DFT results

Compound  Symmetry  Case  Method  Computed bandgap energy [eV]  experiment
Bi2 Fe1 O6 Sn1  P2₁/c  (010) face, 6.0 Å film  HSE12s  3.05  -
ZrAgAl  -  (100) film, about 11 Å thick  HISS  0.00  -
Sn  P43212  -  DFT (PBEsol)  0.00  Sn (α (gray tin)): band gap 0.0 eV
Al4 Fe1 Ge2 Sc2  I4/mmm  (001) face, 9.4 Å film  PBEsol+DMFT  0.00  -
Al2 Ir2 La1  P4/nmm  (100) face, 10.7 Å film  HSE06 hybrid DFT  0.00  -
Cs2 Se1  -  slab model of the (010) surface, about 10 Å thick, with K for the outermost Cs  HSE06 hybrid DFT  2.55  -
As1 La1 O1 Rh1  P4/nmm  -  r2SCAN meta-GGA  0.00  -
Fe1 Rh1 Ta4  P4/mcc  (101) face, 5.9 Å film  r2SCAN meta-GGA  0.00  -
As2 Co1 Cr1  Pmn2₁  (100) face, 5.2 Å film  PBEsol+DMFT  0.00  -
Au1 Cu4  I4/mmm  -  OFR2  0.00  -
Cl2 Pb1  -  slab model of the (001) surface, about 9 Å thick, with F for the outermost Cl  HSE06@PBE  4.85  -
Au3Sn2Ge2  C2/m  (110) surface, 11.3 Å film  MGGAC  0.00  -
C1 Zr2  P3̄m1  -  MS-PBEl  0.00  -
Fe1 Hf4 Zn1  P4/mmm  -  PBEsol+DMFT  0.00  -
Ge1 In5  Cmmm  (100) face, 10.6 Å film  r2SCAN meta-GGA  0.00  -
LiZrRhPb  F-43m  -  HSE06 hybrid DFT  1.58  -